DFT results

Calculations on platinum monobismuthide (space group P63/mmc, no. 194) (constrained to the PtSn lattice) with DFT-PBEsol yield a lowest optical-branch frequency at the BZ center (negative for an imaginary mode) of 96.21 cm^-1.
Calculations on HgZnS2 (space group P3m1, no. 156) (uniaxial strain ∥ [11-20]: +1.5%) with SevenNet-l3i5 (machine-learned potential) yield a lowest optical-branch frequency at the BZ center (negative for an imaginary mode) of 43.17 cm^-1.
With PET-OMat-S (machine-learned potential), we obtain for Ti3W3Ru7 (space group R3m, no. 160) a lowest optical-branch frequency at the BZ center (negative for an imaginary mode) of -83.14 cm^-1.
With PET-OMat-S (machine-learned potential), we obtain for cubic RbPbI3 (space group Pm-3m) a lowest optical-branch frequency at the BZ center (negative for an imaginary mode) of -28.25 cm^-1.
With PET-OMat-S (machine-learned potential), we obtain for Hf2CoNiSi2 (space group R3m, no. 160) a lowest optical-branch frequency at the BZ center (negative for an imaginary mode) of 100.1 cm^-1.
With PET-OMat-S (machine-learned potential), we obtain for CdHg3Te4 (space group P-4m2, no. 115) a lowest optical-branch frequency at the BZ center (negative for an imaginary mode) of 25.79 cm^-1.
Calculations on InHF2 (space group P4/mmm, no. 123) (biaxial ε∥ = -1.5%, (001) plane) with DFT-PBE yield a lowest optical-branch frequency at the BZ center (negative for an imaginary mode) of -55.91 cm^-1 and an average electronic part of the relative permittivity of 2.753.
With DFT-PBE, we obtain for In2SbAs (space group P-4m2, no. 115) (+3% uniaxial deformation along [001], cell otherwise fixed) a lowest optical-branch frequency at the BZ center (negative for an imaginary mode) of 36.85 cm^-1.
With Tersoff (force field), we obtain for Ge5Si3 (space group P3m1, no. 156) (uniaxial strain ∥ [1-100]: +3.6%) a lowest optical-branch frequency at the BZ center (negative for an imaginary mode) of 70.88 cm^-1.
With SevenNet-0 (machine-learned potential), we obtain for Al3P2As (space group P3m1) (+1.5% uniaxial strain along [0001]) a lowest optical-branch frequency at the BZ center (negative for an imaginary mode) of 84.47 cm^-1.
With SevenNet-0 (machine-learned potential), we obtain for BaSr2Nb3O9 (space group P4/mmm, no. 123) a lowest optical-branch frequency at the BZ center (negative for an imaginary mode) of 56.85 cm^-1.
Calculations on Fe2CoPt5 (space group P4/mmm) with EAM (force field) yield a lowest optical-branch frequency at the BZ center (negative for an imaginary mode) of 65.24 cm^-1.